## second transition state in the aqueous cleavage of the Si-N bond of Si(NH2)3-NH2 (a cluster model of silicon nitride) by HO2⁻ (keeping its O-O bond), 3 further explicit waters, etchant at 1 mol/L, associative path; at this point: H transfer
B3LYP-D4/C-PCM results
Si-N bond distance (bond to the leaving group): 1.771 Å
modulus of the imaginary frequency ωi: 1053 1/cm

## fifth transition state in the aqueous cleavage of the Si-N bond of SiF3-NHSiH3 (a cluster model of silicon nitride) by water (helped by F⁻), 3 further explicit waters, etchant at 1 mol/L, associative path; at this point: Si-O forms
B3LYP-D4/C-PCM results
Si-N bond distance (bond to the leaving group): 1.927 Å
modulus of the imaginary frequency ωi: 94 1/cm
Si-O distance (forming bond): 2.867 Å
forming bond–leaving group bond angle: 85 degrees

## the first intermediate in the aqueous cleavage of the Si-N bond of Si(OH)3-NHCH3 (a cluster model of SiCN) by OH⁻, 3 further explicit waters, etchant at 1 mol/L, associative path; at this point: adduct
B3LYP-D4/C-PCM results
Si-N bond distance (bond to the leaving group): 1.770 Å

## second intermediate in the aqueous cleavage of the Si-N bond of Si(NH2)3-NH2 (a cluster model of silicon nitride) by HO2⁻ (keeping its O-O bond), 3 further explicit waters, etchant at 1 mol/L, associative path; at this point: adduct
B3LYP-D4/C-PCM results
Si-N bond distance (bond to the leaving group): 1.766 Å
Si-O bond length (entering group): 1.746 Å
angle between the newly formed bond and the leaving-group bond: 90 degrees

## aqueous Si(OH)3-NHSi(CH3)3, before any attack on the bond shown by the dash
B3LYP-D4/C-PCM results
Si-N bond distance (bond to the leaving group): 1.694 Å

## second intermediate in the aqueous cleavage of the Si-N bond of Si(NHSiH3)2(OH)-NHSiH3 (a cluster model of silicon nitride) by water (helped by F⁻), 3 further explicit waters, etchant at 1 mol/L, associative path; at this point: adduct
B3LYP-D4/C-PCM results
Si-N bond distance (bond to the leaving group): 2.083 Å

## the first transition state in the aqueous cleavage of the Si-N bond of Si(OSiH3)2(NH2)-NHSiH3 (a cluster model of silicon oxynitride) by water (helped by H3PO4), 3 further explicit waters, etchant at 1 mol/L, associative path; at this point: Si-O forms
B3LYP-D4/C-PCM results
Si-N bond distance (bond to the leaving group): 1.687 Å
modulus of the imaginary frequency ωi: 80 1/cm
Si-O distance (forming bond): 2.448 Å
forming bond–leaving group bond angle: 80 degrees

## second intermediate in the aqueous cleavage of the Si-N bond of Si(NHSiH3)(OSiH3)(OH)-NHSiH3 (a cluster model of silicon oxynitride) by HF, 3 further explicit waters, etchant at 1 mol/L, associative path; at this point: adduct
B3LYP-D4/C-PCM results
Si-N bond distance (bond to the leaving group): 2.019 Å
Si-F bond length (entering group): 1.716 Å
angle between the newly formed bond and the leaving-group bond: 178 degrees

## fourth transition state in the aqueous cleavage of the Si-N bond of Si(NH2)3-N(SiH3)2 (a cluster model of silicon nitride) by H3PO4, 3 further explicit waters, etchant at 1 mol/L, associative path; at this point: Si-O forms and H transfer
B3LYP-D4/C-PCM results
Si-N bond distance (bond to the leaving group): 1.719 Å
modulus of the imaginary frequency ωi: 72 1/cm
Si-O distance (forming bond): 3.018 Å
forming bond–leaving group bond angle: 172 degrees

## the third transition state in the aqueous cleavage of the Si-N bond of Si(NH2)2F-NHSiH3 (a cluster model of silicon nitride) by HF with H3PO4, 3 further explicit waters, etchant at 1 mol/L, its parts already together, associative path; at this point: Si-O forms
B3LYP-D4/C-PCM results
Si-N bond distance (bond to the leaving group): 1.718 Å
modulus of the imaginary frequency ωi: 77 1/cm
Si-O distance (forming bond): 2.662 Å
forming bond–leaving group bond angle: 177 degrees

## second intermediate in the aqueous cleavage of the Si-N bond of SiH2(NH2)-NHSiH3 (a cluster model of hydrogen-rich nitride or polysilazane) by HF with H3O⁺, 3 further explicit waters, etchant at 1 mol/L, its parts already together, associative path; at this point: adduct
B3LYP-D4/C-PCM results
Si-N bond distance (bond to the leaving group): 2.029 Å
Si-O bond length (entering group): 1.663 Å
angle between the newly formed bond and the leaving-group bond: 87 degrees

## the fifth transition state in the aqueous cleavage of the Si-N bond of Si(NHSiH3)(NH2)2-NH2 (a cluster model of silicon nitride) by H3PO4, 3 further explicit waters, etchant at 1 mol/L, associative path; at this point: Si-N breaks
B3LYP-D4/C-PCM results
Si-N bond distance (bond to the leaving group): 3.001 Å
modulus of the imaginary frequency ωi: 103 1/cm

## intermediate 1 for NH3-assisted Si-N hydrolysis of SiF3-N(SiH3)2 (Si3N4 cluster model) in water, 3 further explicit waters, etchant at 1 mol/L, associative path; at this point: adduct
B3LYP-D4/C-PCM results
Si-N bond distance (bond to the leaving group): 1.736 Å
Si-O bond length (entering group): 1.721 Å
angle between the newly formed bond and the leaving-group bond: 123 degrees

## first transition state for Si-N bond cleavage by F⁻ in the SiCN cluster model Si(CH2SiH3)(OH)2-NHSiH3 in water, 3 further explicit waters, etchant at 1 mol/L, associative path; at this point: Si-F forms
B3LYP-D4/C-PCM results
Si-N bond distance (bond to the leaving group): 1.732 Å
modulus of the imaginary frequency ωi: 121 1/cm
Si-F distance (forming bond): 2.171 Å
forming bond–leaving group bond angle: 82 degrees

## third transition state for Si–N bond breaking in silicon nitride wet etching by aqueous HF (cluster model SiF3-NH2), 3 further explicit waters, etchant at 1 mol/L, associative path; at this point: Si-O forms
B3LYP-D4/C-PCM results
Si-N bond distance (bond to the leaving group): 1.900 Å
modulus of the imaginary frequency ωi: 77 1/cm
Si-O distance (forming bond): 3.068 Å
forming bond–leaving group bond angle: 68 degrees

## first transition state in the aqueous cleavage of the Si-N bond of Si(NH2)2(OH)-NHSiH3 (a cluster model of silicon nitride) by water (helped by ethylenediamine), 3 further explicit waters, etchant at 1 mol/L, associative path; at this point: Si-O forms and H transfer
B3LYP-D4/C-PCM results
Si-N bond distance (bond to the leaving group): 1.745 Å
modulus of the imaginary frequency ωi: 439 1/cm
Si-O distance (forming bond): 1.986 Å
forming bond–leaving group bond angle: 87 degrees

## transition state for NH3 + Si(OH)(OSiH3)3 → H2O + Si(NH2)(OSiH3)3 in the gas phase, singlet path; second reactant: a molecular model of a lone silanol; surface modeled: silica
ωB97X-D3(BJ) results
Si-N distance (forming bond): 1.87 Å
Mayer bond index for the forming Si-N bond: 0.83

## the third intermediate in the aqueous cleavage of the Si-N bond of Si(NH2)F2-NHSiH3 (a cluster model of silicon nitride) by acid hydrolysis with H3O⁺, 3 further explicit waters, etchant at 1 mol/L, associative path; at this point: adduct
B3LYP-D4/C-PCM results
Si-N bond distance (bond to the leaving group): 1.909 Å
Si-O bond length (entering group): 1.624 Å
angle between the newly formed bond and the leaving-group bond: 96 degrees

## TS2 (Si–N hydrolysis assisted by H3PO4, Si nitride model cluster Si(NH2)3-NHSi(NH2)3, aqueous phase), 3 further explicit waters, etchant at 1 mol/L, associative path; at this point: H transfer
B3LYP-D4/C-PCM results
Si-N bond distance (bond to the leaving group): 1.767 Å
modulus of the imaginary frequency ωi: 649 1/cm

## third transition state in the aqueous cleavage of the Si-N bond of SiF3-NHSiH3 (a cluster model of silicon nitride) by OH⁻ with N(CH3)4⁺, 3 further explicit waters, etchant at 1 mol/L, its parts already together, associative path; at this point: H transfer
B3LYP-D4/C-PCM results
Si-N bond distance (bond to the leaving group): 2.021 Å
modulus of the imaginary frequency ωi: 536 1/cm

## the intermediate in the aqueous cleavage of the Si-N bond of Si(NH2)3-NHBH2 (a cluster model of SiBN) by OH⁻, 3 further explicit waters, etchant at 1 mol/L, associative path; at this point: adduct
B3LYP-D4/C-PCM results
Si-N bond distance (bond to the leaving group): 1.898 Å
Si-O bond length (entering group): 1.828 Å
angle between the newly formed bond and the leaving-group bond: 175 degrees

## the second intermediate in the aqueous cleavage of the Si-N bond of Si(NHSiH3)2(NH2)-NH2 (a cluster model of silicon nitride) by water (helped by H3PO4), 3 further explicit waters, etchant at 1 mol/L, associative path; at this point: adduct
B3LYP-D4/C-PCM results
Si-N bond distance (bond to the leaving group): 1.969 Å
Si-O bond length (entering group): 1.684 Å
angle between the newly formed bond and the leaving-group bond: 88 degrees

## the sixth transition state in the aqueous cleavage of the Si-N bond of Si(NH2)2F-NHSiH3 (a cluster model of silicon nitride) by H3PO4, 4 further explicit waters, etchant at 1 mol/L, associative path; at this point: Si-N breaks
B3LYP-D4/C-PCM results
Si-N bond distance (bond to the leaving group): 2.975 Å
modulus of the imaginary frequency ωi: 63 1/cm

## first saddle point on the pathway for aqueous-phase Si–N cleavage by HF in a Si(NH2)2F–NHSiH3 cluster representing silicon nitride, 4 further explicit waters, etchant at 1 mol/L, associative path; at this point: Si-F forms
B3LYP-D4/C-PCM results
Si-N bond distance (bond to the leaving group): 1.687 Å
modulus of the imaginary frequency ωi: 88 1/cm
Si-F distance (forming bond): 2.751 Å
forming bond–leaving group bond angle: 73 degrees

## the gas-phase protolysis SiH2Cl2 + (CH3)2NNH2 → SiH2ClNHN(CH3)2 + HCl
ωB97X-D3(BJ) results
r(Si–N) for the bond formed in the first product: 1.70 Å
Mayer bond order of the new Si-N bond in the first product: 1.21
Hirshfeld charge q(Si) in the first product: 0.37 e
newly formed H–Cl bond distance in product 2: 1.28 Å
H–Cl Mayer bond order in the second product (new bond): 0.99

## the third transition state in the aqueous cleavage of the Si-N bond of Si(NH2)2(OH)-NH2 (a cluster model of silicon nitride) by water (helped by H3PO4), 3 further explicit waters, etchant at 1 mol/L, associative path; at this point: Si-N breaks
B3LYP-D4/C-PCM results
Si-N bond distance (bond to the leaving group): 2.588 Å
modulus of the imaginary frequency ωi: 105 1/cm

## third intermediate in the aqueous cleavage of the Si-N bond of Si(NH2)3-NHSi(OH)3 (a cluster model of silicon nitride) by HF, 3 further explicit waters, etchant at 1 mol/L, associative path; at this point: adduct
B3LYP-D4/C-PCM results
Si-N bond distance (bond to the leaving group): 2.130 Å
Si-F bond length (entering group): 1.706 Å
angle between the newly formed bond and the leaving-group bond: 178 degrees

## second intermediate in the aqueous cleavage of the Si-N bond of Si(NH2)3-N(CH3)SiH3 (a cluster model of SiCN) by water (helped by H3PO4), 3 further explicit waters, etchant at 1 mol/L, associative path; at this point: adduct
B3LYP-D4/C-PCM results
Si-N bond distance (bond to the leaving group): 1.737 Å
Si-O bond length (entering group): 1.668 Å
angle between the newly formed bond and the leaving-group bond: 112 degrees

## transition state of the first step of aqueous silicon–nitrogen bond cleavage by NH2O⁻ in the silicon nitride model compound SiF3–NHSiH3, 3 further explicit waters, etchant at 1 mol/L, associative path; at this point: Si-N forms and H transfer
B3LYP-D4/C-PCM results
Si-N bond distance (bond to the leaving group): 1.647 Å
modulus of the imaginary frequency ωi: 123 1/cm
Si-N distance (forming bond): 2.461 Å
forming bond–leaving group bond angle: 81 degrees

## second intermediate in the aqueous cleavage of the Si-N bond of SiF3-N(SiH3)2 (a cluster model of silicon nitride) by HF2⁻ with NH4⁺, 3 further explicit waters, etchant at 1 mol/L, its parts already together, associative path; at this point: adduct
B3LYP-D4/C-PCM results
Si-N bond distance (bond to the leaving group): 1.816 Å

## second TS of Si-N bond scission by the HF2⁻ ion in aqueous solution (Si(NH2)F2-N(SiH3)2 cluster model of silicon nitride), 3 further explicit waters, etchant at 1 mol/L, associative path; at this point: 2 H transfers
B3LYP-D4/C-PCM results
Si-N bond distance (bond to the leaving group): 1.739 Å
modulus of the imaginary frequency ωi: 877 1/cm

## the first transition state in the aqueous cleavage of the Si-N bond of Si(NH2)3-NHSi(NH2)3 (a cluster model of silicon nitride) by HF2⁻, 3 further explicit waters, etchant at 1 mol/L, associative path; at this point: Si-F forms
B3LYP-D4/C-PCM results
Si-N bond distance (bond to the leaving group): 1.757 Å
modulus of the imaginary frequency ωi: 135 1/cm
Si-F distance (forming bond): 2.352 Å
forming bond–leaving group bond angle: 173 degrees